Q: What does r2SCAN meta-GGA give for W-site Lu in D019 WIr3 (1 out of 6)?
A: The lattice constant a is 5.529 Å, the lattice constant c is 4.427 Å, the mean distance from the doped site to its 12 nearest neighbours is 2.801 Å and the change in volume per atom is 1.461 %.

Q: What does DFT (PBEsol) give for Ge-site As in Sn2GeSi2 (C2/m) (1 out of 6)?
A: The lattice constant a is 7.214 Å, the lattice constant b is 4.164 Å, the lattice constant c is 17.45 Å, the mean distance from the doped site to its 4 nearest neighbours is 2.593 Å and the change in volume per atom is 0.066 %.